Crystal & Symmetry & Functional & Remark & Net moment [μB/atom] \\
\hline
tetragonal BiOI & - & r²SCAN+D4 & - & 0.0 \\
Ag$_{2}$Au$_{3}$SeS$_{4}$ & C2/m & r2SCAN meta-GGA & - & 0.0 \\
LaAg$_{2}$In & Fm-3m & DFT (PBE) & - & 0.0 \\
La$_{2}$Rh$_{5}$B$_{4}$ & Fmmm & r2SCAN meta-GGA & - & 0.0 \\
ZrTeSe & P2$_{1}$/m & optB86b-vdW & - & 0.0 \\
α-LaB$_{3}$O$_{6}$ & - & r2SCAN meta-GGA & - & 0.0 \\
Hf$_{2}$Pd$_{3}$Au$_{3}$ & P-4m2 & r2SCAN meta-GGA & - & 0.0 \\
Tm$_{6}$Cu$_{16}$Al$_{7}$ & Fm-3m & r2SCAN meta-GGA & 4f moments left out & 0.0 \\